We ran r2SCAN on the (110) face of Ru3Ti2Zr (P4/mmm) (d_slab = 4.4 Å) and found that its theoretical band gap is 0.00 eV.
When V_In^{×} (site 1 of 2) in Ga3In2P4Sb (P1) (30 atoms/cell) is calculated with r²SCAN+rVV10, the theoretical energy gap between occupied and unoccupied states is 0.000 eV.
We ran PET-OMAD-S+D3(BJ) (machine-learned potential) on a freestanding sheet of Sn3TiS8 (P2/m) (2 monolayers) and found that its cleavage energy is 0.58 J m⁻².
We ran PBEsol on InNiLi2 (F-43m) and found that its D(E) averaged from about 0.4 eV below to about 0.4 eV above EF is 0.454 states/eV per atom.
We ran HSE06 on CsScCdCl6 (P312) and found that its E_form is -1.97 eV/atom.
We ran HISS on a freestanding sheet of AuSb2S2 (P21/m) (thickness 1 layer) (remark: doubtful: the k-mesh, or the interpolation on it, may be too coarse) and found that its D(E) averaged from about 0.2 eV below to about 0.2 eV above EF is 0.128 states/eV per atom.
We ran HISS+SOC on the (010) face of Ga3In2P2Sb3 (Cm) (d_slab = 8.5 Å) and found that its ionization potential is 5.42 eV.
We ran r2SCAN on Ga_Mg (site 2 of 2) in β-magnesium molybdate (C2/m) (with 12.5% gallium) and found that its a is 10.21 Å, its lattice parameter b is 9.223 Å, its cell length c is 7.069 Å, its average distance from the dopant site to its 6 nearest neighbors is 1.994 Å and its change in cell volume per atom is -1.228 %.